Calculated properties

Crystal  Symmetry  Case  Theory  Remark  Typical nearest-neighbour Ga–Ga separation [Å]  Typical nearest-neighbor distance from Ga to Al [Å]  Typical nearest-neighbour Al–Al separation [Å]
Al  Fm-3m  random substitution of aluminum by gallium, defect-to-lattice-site ratio 25.0:100  DFT-PBEsol  a cell changed shape, which a film might not allow  2.86  2.82  2.82